DFT results

MnF₅ (Pbcm, #57) / r2SCAN+U+rVV10 / effective density of states at the valence band edge at room temperature 1.2e+20 per cm³ / separation of the two highest valence bands in the VBM spin channel 0.00 eV / E_VBM − E_VBM(opposite spin) 0.57 eV
La₂AmO₅ (C2/c, #15) / r2SCAN / effective density of states at the valence band edge at room temperature 8.1e+20 per cm³ / separation of the two highest valence bands in the VBM spin channel 0.00 eV / E_VBM − E_VBM(opposite spin) 1.44 eV
InCrVCl6 (P312) / r2SCAN+U+rVV10 / effective density of states at the valence band edge at room temperature 6.7e+19 per cm³ / separation of the two highest valence bands in the VBM spin channel 0.16 eV / E_VBM − E_VBM(opposite spin) 0.74 eV
Li₂MnP₂O₇ (P2₁/c, #14) / r2SCAN+U / effective density of states at the valence band edge at room temperature 3.1e+20 per cm³ / separation of the two highest valence bands in the VBM spin channel 0.00 eV / E_VBM − E_VBM(opposite spin) 1.49 eV
Fe₅O₇ (Cm, #8) / r2SCAN+U / effective density of states at the valence band edge at room temperature 7.1e+20 per cm³ / separation of the two highest valence bands in the VBM spin channel 1.59 eV / E_VBM − E_VBM(opposite spin) 0.91 eV
SrMnO(BO3) (Pnma) / r2SCAN+U / effective density of states at the valence band edge at room temperature 4.2e+19 per cm³ / separation of the two highest valence bands in the VBM spin channel 0.32 eV / E_VBM − E_VBM(opposite spin) 1.32 eV
Na₂SrMnV₂O₈ (P2₁/c, #14) / r2SCAN+U / effective density of states at the valence band edge at room temperature 1.4e+20 per cm³ / separation of the two highest valence bands in the VBM spin channel 0.09 eV / E_VBM − E_VBM(opposite spin) 1.83 eV
SrFe(SeO₄)₂ (P1̄, #2) / r2SCAN+U / effective density of states at the valence band edge at room temperature 1.2e+21 per cm³ / separation of the two highest valence bands in the VBM spin channel 2.21 eV / E_VBM − E_VBM(opposite spin) 1.32 eV